{"formula": "VHgLiO4", "sg": "#113", "xc": "r²SCAN+rVV10", "theoretical bandgap [eV]": 2.8}
{"formula": "TaTiCrO6", "sg": "#102", "xc": "r²SCAN+U", "formation energy from the elements [eV per atom]": -3.0}